compound  system  method  remark  result
wurtzite ZnO with Na on 4.17% of the cation sites and In on 4.17% of the cation sites  stress-free, one quasi-random Zn44Na2In2O48 cell, lowest unconstrained path found for polarization reversal in 48 formula units  r²SCAN+rVV10  -  average volume per cation in the transition-state structure 24.31 Å3; c/a ratio at the transition state 1.594; computed E_gap (at the transition state) 1.10 eV
elementary step H₂* → 2 H* on the Co/Si-terminated (100) surface of CoSi bearing 8.5 preadsorbed Cl per nm²  lateral cell area: 1.17 nm²  harmonic transition-state theory on optB88-vdW//rev-vdW-DF2  the same calculation in rev-vdW-DF2 missed its lab check on clean surfaces' barriers; the surface itself rearranges; any barrier to entering the layer is left out  log10 of the probability of reaction per impinging gas molecule at 300 °C, provided the layer does not block it -4.7